DFT results

Within DFT (r2SCAN), S on Ge's site next to interstitial O in diamond-cubic Ge [Fd-3m] (at the measured lattice, charge +1, Cs symmetry) (remark: the cell may be too small) is found to have a mean distance from O to 2 Ge neighbours (for the defect's O, 64-site cell, one k-point) of 1.771 Å, a mean distance from S to 2 Ge neighbours (for the defect's S, 64-site cell, one k-point) of 2.389 Å and a net spin moment of 1 μB.